First-principles data

* VPt (P4/mmm): GGA-PBEsol elastic Debye temperature 451.7 K
* BaLu2As2 (I4/mmm, #139): r²SCAN resistivity times mean free path, ρλ (along c) 22.58 10⁻¹⁶ Ω m²
* Cd4Hg3S6Se (R3m, #160): GGA-PBEsol energy of formation -0.45 eV per atom
* KSbO2 (C2/c, #15): r²SCAN volume 18.8 Å³ per atom